Computed values

## α-cristobalite SiO2(101) with 4.9 single silanols per nm², reaction O-H* + SiH2I2 → O-SiH2I* + HI (first ligand exchange), 1.63 nm² cell
r²SCAN+rVV10 results
remark: this method missed its lab check on barriers
activation energy from the adsorbed state: 0.65 eV
saddle-point energy relative to the separated reactants: 0.16 eV
reverse barrier height with respect to the products in their adsorbed state: 0.79 eV
overall kinetic barrier for reaction and desorption (largest cumulative climb between any state and a later one): 0.65 eV

## β-Si₃N₄ (0001) surface with NH₂ and NH densities of 6.0 and 6.0 nm⁻², respectively, reaction N-Zr(NMe2)3* + NH3 → N-Zr(NH2)(NMe2)2* + HNMe2 (co-reactant's ligand exchange; following N-H* + Zr(NMe2)4 → N-Zr(NMe2)3* + HNMe2; the grafted Zr is bonded to one NH and one NH2 of the surface), periodic surface cell, 1.50 nm²
HSE06-D3(BJ)//r²SCAN+rVV10 results
remark: r2SCAN+rVV10 missed its lab check on barriers; the saddle covers only part of the step
activation energy from the adsorbed state: 1.04 eV
saddle-point energy relative to the separated reactants: 0.33 eV
reverse barrier height with respect to the products in their adsorbed state: 0.77 eV

## hydroxylated monoclinic ZrO₂(1̄11) with 4.5 bridging OH/nm², reaction O-Hf(NEtMe)3* + H2O → O-Hf(NEtMe)2(OH)* + HNEtMe (co-reactant's ligand exchange; following O-H* + Hf(NEtMe)4 → O-Hf(NEtMe)3* + HNEtMe; the grafted Hf is bonded to two O of the surface), periodic surface cell, 1.33 nm²
rev-vdW-DF2//r²SCAN+rVV10 results
remark: r2SCAN+rVV10 missed its lab check on barriers; a higher saddle may lie on the way; the barrier may be largely the molecule's release from another site
activation energy from the adsorbed state: 1.05 eV
saddle-point energy relative to the separated reactants: -0.09 eV
reverse barrier height with respect to the products in their adsorbed state: 0.64 eV

## H-covered Si(001)-2×1, strained by +1.5% in its plane, reaction H* + H* → H2(g) (recombinative desorption) at the two atoms of one dimer (Si-H and Si-H), periodic surface cell, 2.44 nm²
rev-vdW-DF2//r²SCAN+rVV10 results
remark: r2SCAN+rVV10 missed its lab check on barriers
forward activation energy: 2.51 eV
reverse barrier height with respect to the products in their adsorbed state: 0.60 eV

## non-crystalline SiO₂ with 1 mol of OH per 6 mol of Si (simulation cell Si₃₆O₇₅H₆), reaction Si-OH + H2 → Si-H + H2O of one molecule with one Si-OH bond, at the bond with the most stable TS found
r²SCAN on r²SCAN+rVV10 geometries results
remark: barely checked against measurements; the glass is a bond-switching model; probably about 0.2 eV too low, to judge by coupled cluster on molecules
ΔE‡ relative to the molecule's lowest minimum beside the bond: 2.16 eV

## a-Al₂O₃ with a surface OH coverage of 7.2 per nm², reaction O-H* + Hf(MeCp)2Me(OMe) → O-Hf(MeCp)2Me* + MeOH (Hf(MeCp)2Me(OMe) = methoxo(methyl)bis(methylcyclopentadienyl)hafnium), simulation cell cross-section 2.22 nm²
HSE06-D3(BJ)//r²SCAN+rVV10 results
remark: r2SCAN+rVV10 missed its lab check on barriers; a lower path may exist; includes a rearrangement of the surface; one patch of a glass that a learned potential made; the slab has a lower form
activation barrier from the adsorbed state: 0.70 eV

## otherwise H-covered Si(001)-2×1, reaction PH2* + H* → PH* + H2(g) (elimination from an adsorbed fragment; the group's H leaves with the other site's H, and its P atom bonds to that site) at neighbouring atoms of two dimers in one row (Ge-PH2 and Ge-H), 2.36 nm² cell
rev-vdW-DF2//r²SCAN+rVV10 results
remark: not checked against measurements; a spin crossing wasn't calculated
forward activation energy: 1.99 eV
reverse barrier height with respect to the products in their adsorbed state: 0.88 eV

## amorphous HfO2 with 6.7 OH per nm², reaction O-H* + SiMe2(tBu)(NMe2) → O-SiMe2(tBu)* + HNMe2 (SiMe2(tBu)(NMe2) = (tert-butyl)(dimethylamino)dimethylsilane), 1.19 nm² cell
optB88-vdW//r²SCAN+rVV10 results
remark: r2SCAN+rVV10 missed its lab check on barriers; one patch of a glass that a learned potential made
activation barrier from the adsorbed state: 1.27 eV
ETS − E(separated reactants): 0.01 eV

## fluorinated rutile GeO2(110), with 5.6 terminal F and 5.6 bridging F per nm², etch step *GeF2 + HF(g) → *GeF2-F + H (on 1 O) (HF splitting its H-F bond), at a site with one Ge that starts bonded to O at 1.84, O at 1.84, O at 1.86, O at 1.86, F at 1.92 and F at 1.92 Å, 1.07 nm² cell
rev-vdW-DF2//r²SCAN+rVV10 results
remark: not checked against measurements; other bonds change too; sensitive to the slab's thickness
activation energy from the adsorbed state: 2.11 eV
relative TS energy (separated reactants = 0): 1.84 eV

## amorphous GeS2, reaction Ge-S + HF → Ge-F + H-S of one molecule with one Ge-S bond, at the bond with the lowest transition state found
r²SCAN on r²SCAN+rVV10 geometries results
remark: barely checked against measurements; a learned potential made the glass; probably about 0.2 eV too low, to judge by coupled cluster on molecules; the molecule may have easier ways to react; a higher saddle may lie on the way
ΔE‡ relative to the molecule's lowest minimum beside the bond: 0.18 eV